DFT results

Ir-Pd-Cu-Ga compound IrPdCuGa [F-43m] | DFT (r2SCAN) | lattice constant a 5.994 Å | density 13.32 g/cm³ | mean distance to the nearest neighbour 2.595 Å | shortest distance between two atoms 2.595 Å
PdPt7Te12 [Pm] | DFT (PBEsol) | density of states within about 0.4 eV of the Fermi level 0.348 states/eV per atom | energy of mixing from Pt2Te3 and Pd2Te3 in the R-3m structure 4.542 meV/atom
vanadium manganese bromide V2MnBr6 [C2/m] | r2SCAN+rVV10 (remark: not the ground state) | mean spacing of the layers 6.174 Å
zirconium palladium antimonide ZrPdSb [Pnma], (001) facet, 11.9 Å thin film | HISS (remark: doubtful: it includes the strain energy of another functional's geometry) | surface energy 1.73 J/m²